First-principles data

1. chalcopyrite zinc germanium phosphide in I$\bar{4}$2d, neutral zinc monovacancy, 40-atom host supercell: r2SCAN average nearest-neighbor outward relaxation at the defect site -0.152 angstrom, maximum host-atom displacement 0.158 angstrom
2. NbMo3S8 in P-6m2, neutral Mo vacancy (site 1 of 2), 36-atom cell: PBE+D3(BJ) average nearest-neighbor outward relaxation at the defect site 0.059 angstrom, maximum host-atom displacement 0.109 angstrom
3. SnGe$_{3}$Si$_{2}$N$_{8}$ in Pm, neutral nitrogen monovacancy (site 5 of 8), 28-atom host supercell: LDA average nearest-neighbor outward relaxation at the defect site -0.001 angstrom, maximum host-atom displacement 0.069 angstrom
4. VNbC$_{2}$ in R$\bar{3}$m, neutral carbon monovacancy, 28-atom host supercell: PBE average nearest-neighbor outward relaxation at the defect site 0.129 angstrom, maximum host-atom displacement 0.170 angstrom
5. NaCl-type yttrium bismuthide, neutral yttrium monovacancy, 32-atom host supercell: PBEsol average nearest-neighbor outward relaxation at the defect site -0.072 angstrom, maximum host-atom displacement 0.072 angstrom
6. Ba$_{4}$Nb$_{2}$O$_{9}$ in P6$_{3}$/m, neutral barium monovacancy (site 3 of 3), 30-atom host supercell: PBEsol average nearest-neighbor outward relaxation at the defect site -0.066 angstrom, maximum host-atom displacement 1.247 angstrom
7. BiCrO$_{3}$ (bismuth chromite) in R32, neutral oxygen monovacancy (2-fold site), 30-atom host supercell: PBE average nearest-neighbor outward relaxation at the defect site 0.241 angstrom, maximum host-atom displacement 0.260 angstrom
8. Na$_{3}$AgIn$_{2}$ in Fd$\bar{3}$m, neutral indium monovacancy, 24-atom host supercell: PBEsol average nearest-neighbor outward relaxation at the defect site -0.029 angstrom, maximum host-atom displacement 0.130 angstrom
9. In$_{2}$GaTe$_{2}$Se in P3m1, neutral selenium monovacancy, 24-atom host supercell: PBEsol average nearest-neighbor outward relaxation at the defect site -0.252 angstrom, maximum host-atom displacement 1.467 angstrom
10. In5P2AsSb2 in Cm, neutral In vacancy (next to 1 P and 3 Sb), 30-atom cell: r2SCAN average nearest-neighbor outward relaxation at the defect site -0.445 angstrom, maximum host-atom displacement 0.564 angstrom
11. ordered In$_{0.5}$Ga$_{0.5}$Se in P4/mmm, neutral indium monovacancy, 32-atom host supercell: PBEsol average nearest-neighbor outward relaxation at the defect site 0.034 angstrom, maximum host-atom displacement 0.054 angstrom
12. stishovite (silica) in P4$_{2}$/mnm, neutral silicon monovacancy, (001)-oriented, in-plane biaxial strain of +1.5%, supercell size 24 atoms: PBEsol average nearest-neighbor outward relaxation at the defect site 0.117 angstrom, maximum host-atom displacement 0.148 angstrom
13. CuGaI4 in I-4, neutral Cu vacancy, 30-atom cell: PBEsol average nearest-neighbor outward relaxation at the defect site -0.036 angstrom, maximum host-atom displacement 0.087 angstrom
14. ordered Ga$_{1.5}$Al$_{0.5}$O$_{3}$ in R3, neutral oxygen monovacancy (site 2 of 2), 40-atom host supercell: PBEsol average nearest-neighbor outward relaxation at the defect site -0.092 angstrom, maximum host-atom displacement 0.325 angstrom
15. ScAl$_{5}$N$_{6}$ in R3, neutral nitrogen monovacancy (site 2 of 4), 24-atom host supercell: LDA average nearest-neighbor outward relaxation at the defect site -0.040 angstrom, maximum host-atom displacement 0.110 angstrom
16. Y$_{2}$Pd$_{2}$Pb in P4/mbm, neutral palladium-on-lead antisite, 30-atom host supercell: r2SCAN average nearest-neighbor outward relaxation at the defect site -0.057 angstrom, maximum host-atom displacement 0.092 angstrom
17. WMoSe$_{3}$Te in P3m1, neutral molybdenum-on-tellurium antisite (next to 3 W), 36-atom host supercell: rev-vdW-DF2 average nearest-neighbor outward relaxation at the defect site -0.175 angstrom, maximum host-atom displacement 0.189 angstrom
18. ScZnAlO$_{4}$ in Imma, neutral scandium-on-aluminum antisite, 28-atom host supercell: LDA average nearest-neighbor outward relaxation at the defect site 0.129 angstrom, maximum host-atom displacement 0.163 angstrom
19. CaZnPI in R3m, neutral phosphorus monovacancy, 28-atom host supercell: PBE average nearest-neighbor outward relaxation at the defect site -0.112 angstrom, maximum host-atom displacement 0.130 angstrom
20. α-aluminium sulfide in P6$_{1}$, neutral aluminum monovacancy (5-fold site), 30-atom host supercell: PBE average nearest-neighbor outward relaxation at the defect site -0.064 angstrom, maximum host-atom displacement 0.927 angstrom
21. Si$_{3}$GeSn$_{2}$ in P3m1, neutral silicon-on-germanium antisite, 24-atom host supercell: PBE average nearest-neighbor outward relaxation at the defect site -0.037 angstrom, maximum host-atom displacement 0.048 angstrom
22. CoNiSi$_{4}$ in R$\bar{3}$m, neutral cobalt monovacancy, 24-atom host supercell: r2SCAN average nearest-neighbor outward relaxation at the defect site -0.036 angstrom, maximum host-atom displacement 0.111 angstrom
23. ordered AlSe$_{0.625}$S$_{0.375}$ in P3m1, neutral selenium monovacancy (site 5 of 5), 48-atom host supercell: PBE+D3(BJ) average nearest-neighbor outward relaxation at the defect site -0.376 angstrom, maximum host-atom displacement 0.382 angstrom
24. Ga4Se3S in P3m1, neutral Se vacancy (site 3 of 3), 32-atom cell: PBE+D3(BJ) average nearest-neighbor outward relaxation at the defect site -0.217 angstrom, maximum host-atom displacement 0.224 angstrom
25. Ga2Al3P3As2 in Cm, neutral As-on-Ga antisite (next to 2 As and 2 P), 30-atom cell: PBEsol average nearest-neighbor outward relaxation at the defect site 0.136 angstrom, maximum host-atom displacement 0.206 angstrom
26. CuAu-ordered GaP$_{0.5}$As$_{0.5}$, neutral arsenic-on-phosphorus antisite, 32-atom host supercell: PBE average nearest-neighbor outward relaxation at the defect site 0.070 angstrom, maximum host-atom displacement 0.070 angstrom
27. Sn3GeO8 in C2/m, neutral O vacancy (site 1 of 3), 36-atom cell: PBEsol average nearest-neighbor outward relaxation at the defect site 0.020 angstrom, maximum host-atom displacement 0.395 angstrom
28. Bi$_{2}$Al$_{4}$O$_{9}$ in Pbam, neutral oxygen monovacancy (site 3 of 4), 30-atom host supercell: PBEsol average nearest-neighbor outward relaxation at the defect site -0.054 angstrom, maximum host-atom displacement 0.413 angstrom
29. MnSeO$_{4}$ (manganese selenate) in Cmcm, neutral manganese monovacancy, 36-atom host supercell: PBEsol (remark: not the ground state) average nearest-neighbor outward relaxation at the defect site 0.239 angstrom, maximum host-atom displacement 0.330 angstrom
30. Ta$_{2}$O$_{5}$ (tantala) in Cmmm, neutral tantalum monovacancy, 28-atom host supercell: PBEsol average nearest-neighbor outward relaxation at the defect site -0.096 angstrom, maximum host-atom displacement 1.276 angstrom
31. rock salt lead telluride in Fm$\bar{3}$m, neutral lead monovacancy, 32-atom host supercell: PBEsol average nearest-neighbor outward relaxation at the defect site 0.002 angstrom, maximum host-atom displacement 0.031 angstrom
32. smithsonite (zinc carbonate) in R$\bar{3}$c, neutral carbon monovacancy, 40-atom host supercell: r2SCAN average nearest-neighbor outward relaxation at the defect site -0.004 angstrom, maximum host-atom displacement 0.047 angstrom